First-principles data

hexagonal Hf4GaSnC2 (space group P-6m2, hexagonal) | r2SCAN | permittivity at 633 nm (ε1) -0.70 | permittivity at 633 nm (ε2) 18